Calculated properties

Na1 Sb1 Sr1 (No. 216) / hybrid DFT (HSE06) / calculated E_g (direct) 2.30 eV / calculated band gap including spin-orbit coupling 2.08 eV